DFT results

| Compound | Method | Minimum bond length from adsorbed-species fluorine to surface molybdenum [Å] | Minimum bond length from adsorbed-species silicon to surface molybdenum [Å] | Minimum bond length from adsorbed-species hydrogen to surface molybdenum [Å] | Internal F-Si bond length of the adsorbate [Å] | Internal Si-H bond length of the adsorbate [Å] |
|---|---|---|---|---|---|---|
| SiH2F adsorbed on the Mo(111) surface | rev-vdW-DF2 | 2.38 | 2.46 | 1.94 | 1.72 | 1.64 |